Computed values

LaIrGe (001) surface (#109), outermost layer Ir, subsurface Ge / r2SCAN / workfunction 4.71 eV
Y2Mo2C3 (001) surface (#12), outermost layer Mo, subsurface C / r2SCAN / workfunction 4.25 eV
SrVOSe2 (C2/m), (100) surface, ending in half a plane of Se over Se and 2 V / r2SCAN / workfunction 5.33 eV
Y3Ru4Ge13 (Pm-3n), (210) surface, ending in Ge (out of 3 Ge) over Ge and 4 Ge / r2SCAN / workfunction 4.17 eV
Pd5GaAs (112) surface (#123), outermost layer 2 Pd, subsurface PdGaAs / r2SCAN / workfunction 4.80 eV
InZr4N3 (10-11) surface (#194), outermost layer In, subsurface Zr, Zr, N, ZrN, In, N, Zr, Zr, Zr (out of ZrN), Zr, N, N, N and ZrN / r2SCAN / workfunction 3.18 eV
CdSnGeAsP (001) surface (#1), outermost layer half a plane of Cd, subsurface GeP / r2SCAN / workfunction 3.92 eV
Pd5ZnP (100) surface (#123), outermost layer Pd2Zn, subsurface Pd3P / r2SCAN / workfunction 4.45 eV
BaNiS2 (P4/nmm), (111) surface, ending in Ni over Ba / r2SCAN / workfunction 3.99 eV
ZrTa2N (100) surface (#129), outermost layer ZrTa2N, subsurface ZrTa2N / r2SCAN / workfunction 3.56 eV
Ba2Pd3AuSb4 (P-4m2), (001) surface, ending in Ba over Sb / r2SCAN+rVV10 / workfunction 2.05 eV
ErCoGa5 (001) surface (#123), outermost layer 2 Ga, subsurface Co / r2SCAN / workfunction 4.20 eV
ScPdZn (001) surface (#63), outermost layer half a plane of Zn, subsurface ScPd / r2SCAN / workfunction 3.97 eV
Ba3YMnS6 (R-3c), (10-11) surface, ending in S over Mn / r2SCAN+rVV10 / workfunction 5.32 eV
ZrRuAs (P-62m), (10-10) surface, ending in half a plane of Ru over ZrRuAs / r2SCAN / workfunction 4.29 eV
ThCr2Si2-type CeIr2Si2 (001) surface, outermost layer half a plane of Ce, subsurface Si / r2SCAN / workfunction 2.46 eV